Computed values

compound & space group & theory & remark & magnetization M [μB per atom] \\
\hline
Fe3B & Cmcm, no. 63 & GGA-PBE & - & 1.48 \\
BiMgCs4P & R3m, no. 160 & GGA-PBE & - & 0.00 \\
CoOF & Pmn2_1, no. 31 & r²SCANh & - & 0.00 \\
AgKF3 & Fd-3m, no. 227 & r²SCAN & the magnetic order is undecided & 0.20 \\